First-principles data

(001) monoclinic K2NaCo(CN)6 surface in P21/c, #14, N termination above K and C
functional: DFT (r2SCAN)
specific surface energy: 0.29 J/m^2

(11-2) monoclinic Hf4AlSi4 surface in C2/m, #12, half a layer of Al termination above Si
functional: DFT (r2SCAN)
specific surface energy: 1.54 J/m^2